First-principles data

According to r2SCAN with HSE06 band edges, a ScGa/β-Ga$_2$O$_3$(001) Schottky junction (remark: this method failed its lab check) has an electron Schottky barrier of -0.09 eV and a hole Schottky barrier of 4.28 eV.